Computed values

GaN(0001) with every outermost Ga singly capped (OH:H2O = 3:1), after adsorptive uptake of 3.8 HCl nm⁻², cell area 1.05 nm² by r²SCAN+rVV10 (remark: a rebuilt layer, which a real surface needn't reach; from a provisional projection; the polar slab has an unscreened field; the starting surface has a lower form) => ⟨ICOHP⟩ of intact Ga–N backbonds, after modification, surface Ga with 1 added Cl -5.43 eV